Calculated properties

When vanadium incorporated on the hafnium sublattice in Hf2MoO6 (space group C2/m, no. 12) (25% V substitution) is calculated with HSE06, the calculated electronic gap between occupied and empty levels is 1.179 eV, the total magnetization of the cell is 5 μ_B and the largest atomic spin magnetic moment is 1.695 μ_B.